| formula | case | functional | remark | thermodynamically stable charge state for all Fermi levels in the gap of amorphous InGaZnO<sub>4</sub> [e] |
|---|---|---|---|---|
| Sn on Ga's site near the interface of amorphous Al2O3 on amorphous InGaZnO4 | 2.5 Å into the amorphous InGaZnO4 from interface 2 | HISS | one site in one model; shallow levels aren't counted | 1 |
| defect complex of C_O and H near the interface of amorphous SiO<sub>2</sub> on amorphous InGaZnO<sub>4</sub> | at a depth of 6.7 Å in amorphous InGaZnO<sub>4</sub> from interface 2 | HSE06 | one site in one model; shallow levels aren't counted; the passivant doesn't stay bonded at the defect; a nearby site is lower; a lower state of another sort isn't counted; includes a wider rearrangement of the stack; its depth differs with its charge | 7 |
| defect complex of Sn_Ga and F near the interface of amorphous HfO<sub>2</sub> on amorphous InGaZnO<sub>4</sub> | at a depth of 6.2 Å in amorphous InGaZnO<sub>4</sub> from interface 1 | r2SCAN | one site in one model; shallow levels aren't counted | 0.00 |